Calculated properties

* bixbyite In$_{2}$O$_{3}$ (Ia$\bar{3}$), selenium on the oxygen site (SeO), in its lowest form at each charge: r²SCAN (remark: not checked against measurements) min eig(P$_{ij}$), elastic dipole tensor, q = +2, E$_{F}$ − E$_{VBM}$ = 0 (positive for expansion) 13.5 eV, P$_{2}$ (principal elastic dipole components ordered P$_{1}$ ≤ P$_{2}$ ≤ P$_{3}$, positive = expansive), q = +2, E$_{F}$ = E$_{VBM}$ 17.9 eV, largest principal value of the elastic dipole tensor in charge state +2 with the Fermi level at the VBM (positive for lattice expansion) 27.2 eV
* zircon (ZrSiO$_{4}$), nitrogen on the oxygen site (NO), in its lowest form at each charge: HSE (remark: the supercell may bias an open shell's anisotropy; not checked against measurements) lowest principal elastic dipole moment at charge 0 (positive sign: defect expands the lattice) 1.3 eV, intermediate eigenvalue of the elastic dipole tensor in charge state 0 (positive for lattice expansion) 3.6 eV, largest principal value of the elastic dipole tensor in charge state 0 (positive for lattice expansion) 6.7 eV
* monoclinic Ga$_{2}$O$_{3}$, fluorine–vacancy complex (FO–VO), in the lowest form on its migration path: HSE (remark: the pair may not be bound; a rival form or path lies close; not checked against measurements) min eig(P$_{ij}$), elastic dipole tensor, q = +3, E$_{F}$ − E$_{VBM}$ = 0 (positive for expansion) 4.8 eV, P$_{2}$ (principal elastic dipole components ordered P$_{1}$ ≤ P$_{2}$ ≤ P$_{3}$, positive = expansive), q = +3, E$_{F}$ = E$_{VBM}$ 9.8 eV, largest principal value of the elastic dipole tensor in charge state +3 with the Fermi level at the VBM (positive for lattice expansion) 14.1 eV
* monoclinic HfO2 (P21/c), Te on O's site, in its lowest form at each charge: r²SCAN (remark: not checked against measurements) min eig(P$_{ij}$), elastic dipole tensor, q = +2, E$_{F}$ − E$_{VBM}$ = 0 (positive for expansion) 13.1 eV, P$_{2}$ (principal elastic dipole components ordered P$_{1}$ ≤ P$_{2}$ ≤ P$_{3}$, positive = expansive), q = +2, E$_{F}$ = E$_{VBM}$ 20.4 eV, largest principal value of the elastic dipole tensor in charge state +2 with the Fermi level at the VBM (positive for lattice expansion) 31.0 eV
* anatase (TiO$_{2}$), fluorine–vacancy complex (FO–VTi), in its lowest form at each charge: HSE (remark: not checked against measurements) min eig(P$_{ij}$), elastic dipole tensor, q = -3, E$_{F}$ − E$_{VBM}$ = 0 (positive for expansion) -1.7 eV, P$_{2}$ (principal elastic dipole components ordered P$_{1}$ ≤ P$_{2}$ ≤ P$_{3}$, positive = expansive), q = -3, E$_{F}$ = E$_{VBM}$ 13.3 eV, largest principal value of the elastic dipole tensor in charge state -3 with the Fermi level at the VBM (positive for lattice expansion) 14.4 eV
* diamond cubic Si (Fd-3m), Ti on Si's site, in its lowest form at each charge: r²SCAN min eig(P$_{ij}$), elastic dipole tensor, q = -1, E$_{F}$ − E$_{VBM}$ = 0 (positive for expansion) 4.3 eV, P$_{2}$ (principal elastic dipole components ordered P$_{1}$ ≤ P$_{2}$ ≤ P$_{3}$, positive = expansive), q = -1, E$_{F}$ = E$_{VBM}$ 4.3 eV, largest principal value of the elastic dipole tensor in charge state -1 with the Fermi level at the VBM (positive for lattice expansion) 7.6 eV
* α-Al2O3 (R-3c), interstitial Ru, in its lowest form at each charge: HSE (remark: the supercell may bias an open shell's anisotropy; not checked against measurements) min eig(P$_{ij}$), elastic dipole tensor, q = +3, E$_{F}$ − E$_{VBM}$ = 0 (positive for expansion) 14.8 eV, P$_{2}$ (principal elastic dipole components ordered P$_{1}$ ≤ P$_{2}$ ≤ P$_{3}$, positive = expansive), q = +3, E$_{F}$ = E$_{VBM}$ 14.8 eV, largest principal value of the elastic dipole tensor in charge state +3 with the Fermi level at the VBM (positive for lattice expansion) 59.0 eV
* α-quartz SiO$_{2}$, gold in an interstitial position (Au$_{i}$), in its lowest form at each charge: HSE (remark: a doubtful state; not checked against measurements) min eig(P$_{ij}$), elastic dipole tensor, q = -1, E$_{F}$ − E$_{VBM}$ = 0 (positive for expansion) 0.4 eV, P$_{2}$ (principal elastic dipole components ordered P$_{1}$ ≤ P$_{2}$ ≤ P$_{3}$, positive = expansive), q = -1, E$_{F}$ = E$_{VBM}$ 11.1 eV, largest principal value of the elastic dipole tensor in charge state -1 with the Fermi level at the VBM (positive for lattice expansion) 17.2 eV
* wurtzite AlN (P63mc), Ge on Al's site next to a vacancy of Al, in its lowest form at each charge: HSE (remark: not checked against measurements) min eig(P$_{ij}$), elastic dipole tensor, q = -2, E$_{F}$ − E$_{VBM}$ = 0 (positive for expansion) -7.5 eV, P$_{2}$ (principal elastic dipole components ordered P$_{1}$ ≤ P$_{2}$ ≤ P$_{3}$, positive = expansive), q = -2, E$_{F}$ = E$_{VBM}$ 16.8 eV, largest principal value of the elastic dipole tensor in charge state -2 with the Fermi level at the VBM (positive for lattice expansion) 17.1 eV
* B4 ZnO, fluorine–vacancy complex (FO–VZn), in its lowest form at each charge: HSEsol (remark: not checked against measurements) lowest principal elastic dipole moment at charge 0 (positive sign: defect expands the lattice) 3.4 eV, intermediate eigenvalue of the elastic dipole tensor in charge state 0 (positive for lattice expansion) 3.8 eV, largest principal value of the elastic dipole tensor in charge state 0 (positive for lattice expansion) 5.5 eV
* zinc-blende GaP (F$\bar{4}$3m), vacancy–vacancy complex (VGa–VP), in its lowest form at each charge: HSE (remark: not checked against measurements) min eig(P$_{ij}$), elastic dipole tensor, q = -2, E$_{F}$ − E$_{VBM}$ = 0 (positive for expansion) -18.0 eV, P$_{2}$ (principal elastic dipole components ordered P$_{1}$ ≤ P$_{2}$ ≤ P$_{3}$, positive = expansive), q = -2, E$_{F}$ = E$_{VBM}$ -8.9 eV, largest principal value of the elastic dipole tensor in charge state -2 with the Fermi level at the VBM (positive for lattice expansion) -8.1 eV
* wurtzite GaN (P6$_{3}$mc), iron–vacancy complex (FeGa–VGa), in the lowest form on its migration path: r²SCAN (remark: a rival form or path lies close; the supercell may bias an open shell's anisotropy; not checked against measurements) min eig(P$_{ij}$), elastic dipole tensor, q = -3, E$_{F}$ − E$_{VBM}$ = 0 (positive for expansion) 4.0 eV, P$_{2}$ (principal elastic dipole components ordered P$_{1}$ ≤ P$_{2}$ ≤ P$_{3}$, positive = expansive), q = -3, E$_{F}$ = E$_{VBM}$ 4.7 eV, largest principal value of the elastic dipole tensor in charge state -3 with the Fermi level at the VBM (positive for lattice expansion) 9.7 eV